{"formula": "Ir2CoPt", "sg": "P4mm", "case": "spins up-down-up-down", "xc": "DFT-LDA", "net magnetic moment μ [μB per atom]": 0.00}
{"formula": "Pd2CoIn", "sg": "P4/mmm, #123", "xc": "HSE", "net magnetic moment μ [μB per atom]": 0.48}
{"formula": "Co2V2O7", "sg": "C2/c, #15", "xc": "WC", "net magnetic moment μ [μB per atom]": 0.55}
{"formula": "Mn2Ga3", "sg": "P-3m1, #164", "case": "collinear AFM, moments changing sign from one (11-20) plane to the next", "xc": "BEEF-vdW", "net magnetic moment μ [μB per atom]": 0.00}
{"formula": "WTiCo8Al2", "sg": "P3m1, #156", "xc": "HISS", "net magnetic moment μ [μB per atom]": 1.15}
{"formula": "Co6AlGa", "sg": "P4/mmm, #123", "xc": "rMS-RPBEl", "net magnetic moment μ [μB per atom]": 1.08}
{"formula": "TaFe4Hg", "sg": "F-43m, #216", "xc": "HSE", "net magnetic moment μ [μB per atom]": 1.71}
{"formula": "TaNb2Cr2N5", "sg": "Imm2, #44", "xc": "TASK", "net magnetic moment μ [μB per atom]": 0.60}
{"formula": "rhombohedral SmOF", "xc": "HSE", "net magnetic moment μ [μB per atom]": 1.67}
{"formula": "Y6FeSb2", "sg": "P-62m", "xc": "DFT-LDA", "net magnetic moment μ [μB per atom]": 0.00}
{"formula": "Ta4Cr3C7", "sg": "R3, #146", "case": "120° magnetically ordered state", "xc": "DFT-LDA", "net magnetic moment μ [μB per atom]": 0.00}
{"formula": "VMoS2Se2", "sg": "R3m", "case": "-2.4% biaxial strain in the (0001) plane, other dimensions held", "xc": "rev-vdW-DF2", "net magnetic moment μ [μB per atom]": 0.12}